MACE-MPA-0 (machine-learned potential) gives NbAu$_3$ in P4/nmm an atomic volume of 18.2 Å3/atom. r2SCAN gives MgLa$_2$Hg$_3$ in P4/mmm an atomic volume of 26.1 Å3/atom. SevenNet-0 (machine-learned potential) gives CrB-type YGe an atomic volume of 23.1 Å3/atom. r2SCAN gives LaAgMgIn$_4$ in P4/mmm an atomic volume of 25.4 Å3/atom. PBEsol predicts that Fr$_2$LiTl$_3$Cl$_6$ in Amm2 has an atomic volume of 35.8 Å3/atom. HSE06 predicts that AgAl5 in Pmmm has an atomic volume of 16.6 Å3/atom. PET-MAD-S 1.6 (machine-learned potential) gives half-Heusler HfRuSb an atomic volume of 20.8 Å3/atom. MS0 predicts that Al$_3$BN$_4$ in P$\bar{4}$3m ((110)-plane biaxial strain: +1%) has an atomic volume of 9.3 Å3/atom. WC predicts that LiZrRhSn in F$\bar{4}$3m has an atomic volume of 16.6 Å3/atom. PBEsol predicts that AuIn$_3$P$_2$Se$_2$ in P$\bar{4}$m2 has an atomic volume of 26.3 Å3/atom. AM05 predicts that LaAuSi in P6$_3$mc has an atomic volume of 22.5 Å3/atom. BEEF-vdW predicts that In$_2$NP in P3m1 has an atomic volume of 21.2 Å3/atom.